DFT results

1. interstitial H near the interface of Hf0.5Zr0.5O2/SiO2 on Si(001), 1.3 Å into the amorphous SiO2 from interface 1, the upper (001) face of Si against SiO2, bonded to 1 Si at charge +1, bonded to 1 Si at charge -1, Fermi level at the VBM of Si, against H2 molecules: HISS (remark: one site in one model; its rebonding leaves an atom further out short of a bond; not converged with the cell's size; not checked against measurements) formation energy (q = +1) 0.80 eV
2. indium vacancy (V_In) in the vicinity of the Al2O3/In0.5Ga0.5As(110) interface, 2.6 Å into the In0.5Ga0.5As from interface 2, the lower (110) face of In0.5Ga0.5As against Al2O3, at a site bonded to 4 As, Fermi level at the VBM of In0.5Ga0.5As, against tetragonal In: DFT-r2SCAN (remark: one site in one model; the defect moves or rebonds away from this site; not checked against measurements) formation energy (q = +1) 2.10 eV
3. oxygen interstitial defect in a-In-Ga-O, In/Ga = 2/1, site hosting a peroxo group at defect charge 0, one O neighboring Ga at 2.07 Å and In at 2.31 and 2.55 Å, its partner In at 2.14 and 2.19 Å, Fermi level at the bottom of the conduction band, with respect to 1/2 O2: DD-PBE0 (remark: a learned potential made the glass; not checked against measurements, and a related check on crystals missed; a single hole may be bound too weakly; one site in one model) defect formation energy, q = -1 0.20 eV
4. SiH3 on Si-terminated C54 TiSi2(111) with preadsorbed C6H6 (1.7 nm⁻²), slab cell with a surface area of 1.82 nm²: optB88-vdW//rev-vdW-DF2 (remark: the same calculation in rev-vdW-DF2 missed its lab check on clean surfaces) ΔE_form (ref. SiH4(g) and H2(g)) -0.42 eV
5. oxygen interstitial near the heterointerface of an amorphous HfO2 film on amorphous InGa3Zn2O8, 6.3 Å into the amorphous InGa3Zn2O8 from interface 1, bonded to 1 Ga + 1 O at charge +1, bonded to 1 Ga + 1 In + 2 Zn at charge -2, Fermi level at the VBM of amorphous InGa3Zn2O8, against O2 molecules: DFT-HSE06 (remark: one site in one model; not checked against measurements) formation energy (q = +1) -0.61 eV, formation energy (q = 0) 0.67 eV
6. RuH2 on Al/Ru-terminated RuAl(110): RPBE//rev-vdW-DF2 (remark: the same calculation in rev-vdW-DF2 missed its lab check; some starts fell apart, so it may be short-lived) ΔEf vs. Ru(s) and H2(g) 0.95 eV
7. CH2 on (CH3)3CN-precovered Mo(110) (2.9 (CH3)3CN/nm²), slab cell with a surface area of 1.75 nm²: optB88-vdW//rev-vdW-DF2 (remark: the same calculation in rev-vdW-DF2 missed its lab check on clean surfaces) ΔE_form (ref. CH4(g) and H2(g)) 0.40 eV
8. Ga vacancy near the HfO2/GaAs(110) interface, 3.3 Å into the GaAs from interface 2, the lower (110) face of GaAs against HfO2, at a site bonded to 4 As, Fermi level at the VBM of GaAs, against α-Ga: DFT-HSE06 (remark: one site in one model; the defect moves or rebonds away from this site; a hybrid's energy for a metal is a doubtful reference; not checked against measurements) formation energy (q = +1) 2.84 eV
9. substitutional Al on an Hf site near the amorphous HfO2/amorphous Al2O3 interface, 1.1 Å into the amorphous HfO2 from interface 2, at a site bonded to 6 O, Fermi level at the VBM of amorphous HfO2, against fcc Al and hcp Hf: HISS (remark: one site in one model; includes a wider rearrangement of the stack; not converged with the cell's size; a hybrid's energy for a metal is a doubtful reference; not checked against measurements) formation energy (q = +1) 2.30 eV
10. substitutional N on an O site near the amorphous SiO2/amorphous InGaZnO4 interface, 0.3 Å into the amorphous SiO2 from interface 1, at a site bonded to 1 In + 1 Si + 1 Zn, Fermi level at the VBM of amorphous InGaZnO4, against N2 molecules and O2 molecules: HISS (remark: one site in one model; includes a wider rearrangement of the stack; not checked against measurements) formation energy (q = +1) 2.51 eV
11. an O vacancy near the interface of amorphous Al2O3 on β-Ga2O3(-201), 1.4 Å into the amorphous Al2O3 from interface 1, at a site bonded to 3 Al, Fermi level at the VBM of β-Ga2O3, against O2 molecules: DFT-HSE06 (remark: one site in one model; not checked against measurements) formation energy (q = +1) 3.39 eV, formation energy (q = 0) 6.89 eV
12. SiI on Co/Si-terminated CoSi2(110): RPBE//rev-vdW-DF2 (remark: the same calculation in rev-vdW-DF2 missed its lab check) reaction energy to form it from the gases SiH4, HI and H2 -1.40 eV
13. SiH3 adsorbed on the Cl-precovered (6.9 nm⁻²), Ni/Si-terminated NiSi(111) surface, slab cell with a surface area of 1.16 nm²: rev-vdW-DF2 (remark: this method missed its lab check on clean surfaces) ΔE_form (ref. SiH4(g) and H2(g)) -0.46 eV, adsorption energy relative to that on the clean surface (positive = destabilized) 0.41 eV
14. COOH adsorbate on Ru(10-15) precovered with acetylacetonate (acac) at an areal density of 1.8 nm⁻², 1.69 nm² cell, acac: acetylacetonate: r2SCAN+rVV10//rev-vdW-DF2 (remark: the same calculation in rev-vdW-DF2 missed its lab check on clean surfaces) reaction energy to form it from the gases H2O, CH4 and H2 0.38 eV
15. a Si vacancy near the interface of SiO2 on Si0.75Ge0.25(110) strained to Si, 0.8 Å into the Si0.75Ge0.25 from interface 1, at a site bonded to 1 O + 3 Si, Fermi level at the VBM of Si0.75Ge0.25, against Si: DFT-r2SCAN (remark: one site in one model; includes a wider rearrangement of the stack; a charge may be bound only by the small cell; not checked against measurements) formation energy (q = 0) 2.26 eV
16. indium interstitial near the heterointerface of an amorphous Al2O3 film on amorphous InGa3Zn2O8, 3.8 Å into the amorphous InGa3Zn2O8 from interface 1, bonded to 5 O at charge +3, Fermi level at the VBM of amorphous InGa3Zn2O8, against tetragonal In: DFT-HSE06 (remark: one site in one model; includes a wider rearrangement of the stack; the defect moves or rebonds away from this site; not converged with the cell's size; a hybrid's energy for a metal is a doubtful reference; not checked against measurements) formation energy (q = +3) -7.14 eV
17. Zr on Si's site near the interface of orthorhombic Hf0.5Zr0.5O2(100) on amorphous SiO2, 5.9 Å into the amorphous SiO2 from interface 1, at a site bonded to 4 O, Fermi level at the VBM of orthorhombic Hf0.5Zr0.5O2, against hcp Zr and Si: HISS (remark: one site in one model; a hybrid's energy for a metal is a doubtful reference; not checked against measurements) formation energy (q = 0) -1.59 eV
18. atomic Al adsorbed on Al-terminated Al3Ti(110) precovered with 17.1 Al per nm², slab cell with a surface area of 1.4 nm²: r2SCAN+rVV10//rev-vdW-DF2 (remark: the same calculation in rev-vdW-DF2 missed its lab check on clean surfaces; the surface itself rearranges; the layer rearranges into a higher form than its reference, and a lower one may exist) formation energy with respect to Al(s) 0.45 eV, adsorption energy relative to that on the clean surface (positive = destabilized) 0.38 eV
19. adsorbed oxygen atom on an iridium (111) surface already carrying 1.9 cyclopentadienyl ligands per square nanometer, slab cell with a surface area of 1.61 nm²: r2SCAN+rVV10//rev-vdW-DF2 (remark: the same calculation in rev-vdW-DF2 missed its lab check on clean surfaces; the layer has a lower arrangement that the search missed) ΔE_form (ref. H2O(g) and H2(g)) 0.41 eV
20. Al(CH3)Cp adsorbed on Al/Cu-terminated θ-CuAl2(101): rev-vdW-DF2 (remark: this method missed its lab check) formation energy with Al(s), CH4(g) and H2(g) as reference states 5.46 eV
21. O-vacancy defect near the SiO2/Si0.25Ge0.75(001) interface, Si0.25Ge0.75 strain-free, site with bonds to 2 Si in the amorphous SiO2 layer, 3.1 Å from interface 1, EF at the top of the Si0.25Ge0.75 valence band, with respect to O2 molecules: DFT-HSE06 (remark: one site in one model; not checked against measurements) formation energy (q = 0) 5.61 eV
22. interstitial H near the interface of SiO2 on the polar faces of 4H-SiC, 3.1 Å into the amorphous SiO2 from interface 2, the C face, (000-1), of 4H-SiC against SiO2, bonded to 1 O at charge +1, bonded to 1 O at charge -1, Fermi level at the VBM of 4H-SiC, against H2 molecules: DFT-r2SCAN (remark: one site in one model; its rebonding leaves an atom further out short of a bond; not checked against measurements) formation energy (q = +1) -1.20 eV
23. SiHCl2 adsorbed on Si-terminated NbSi2(10-12) precovered with 3.9 N(CH3)2 per nm², 1.53 nm² cell: rev-vdW-DF2 (remark: this method missed its lab check on clean surfaces; the surface itself rearranges; the layer rearranges into a higher form than its reference, and a lower one may exist) reaction energy to form it from the gases HCl, SiH4 and H2 -1.70 eV, adsorption energy relative to that on the clean surface (positive = destabilized) 0.79 eV
24. atomic H adsorbed on Si-terminated PtSi(011) (axes b < a < c) precovered with 3.8 CH3 per nm², 1.58 nm² cell: rev-vdW-DF2 (remark: this method missed its lab check on clean surfaces) E_form (ref. H2(g)) -0.63 eV, adsorption energy relative to that on the clean surface (positive = destabilized) 0.01 eV